Simulation summary

| compound | symmetry | functional | result |
|---|---|---|---|
| Ni3Ca5 | I4/mcm | PBEsol+DMFT at 600 K with a fixed double counting, paramagnetic | paramagnet's gap by DMFT 0.0 eV; mass enhancement by DMFT 1.10; electronic heat capacity coefficient γ by DMFT, per formula unit 13.4 mJ/(mol K²); largest instantaneous local moment along one axis by DMFT 0.85 μB; paramagnet's largest lasting local moment along one axis by DMFT 0.00 μB |
| GaTi2N MAX phase | - | PBEsol+DMFT at 600 K with a fixed double counting, paramagnetic | paramagnet's gap by DMFT 0.0 eV; mass enhancement by DMFT 1.17; electronic heat capacity coefficient γ by DMFT, per formula unit 5.0 mJ/(mol K²); instantaneous local moment by DMFT 1.547 μB; lasting local moment by DMFT 0.10 μB |